Simulation summary

At the r2SCAN+rVV10 level, the reaction O-H* + SiH2(NEt2)2 → O-SiH(NEt2)2* + H2 (first ligand exchange) on SiO2(101) (α-cristobalite, 4.9 single silanols/nm²) (1.63 nm² cell) shows a highest occupied level of the slab (before the step, relative to vacuum) of -8.31 eV, a lowest unoccupied level of the slab (before the step, relative to vacuum) of -1.60 eV and a change in the cell's outward dipole (at the transition state, from the surface before the step) of 0.43 e Å. According to r2SCAN+rVV10, the etch step (*Si)(*SiF)2SiF + H(g) → (*SiF)2SiHF + *Si• (H• breaking the Si-Si back bond) on Si(110):F (1 F per top Si) (1.25 nm² cell) (remark: its k-points omit Γ, so the gap may be too wide) has a highest occupied level of the slab (before the step, relative to vacuum) of -7.01 eV and a lowest unoccupied level of the slab (before the step, relative to vacuum) of -5.02 eV.